First-principles data

## β-Si3N4(0001) termination carrying 6.0 NH2 + 6.0 NH per nm², C atom (in a molecule with no bond to the surface; bonded to H, C and 2 Co) of intact adsorbed dicobalt hexacarbonyl tert-butylacetylene, at a coverage of 0.67/nm²
r2SCAN+rVV10 results
bond length C-H: 1.08 Å
bond length C-C: 1.34 Å
bond length C-Co: 1.95 Å
height above the adsorbate-free surface's top heavy atom: 2.3 Å